Calculations on ordered Bi2Mo0.5W0.5O6 [C2] with HSEsol (remark: doubtful: it includes the strain energy of another functional's geometry) yield an energy relative to the composition-weighted average of Bi2WO6 and Bi2MoO6 in their Aea2 forms of 1.897 meV/atom.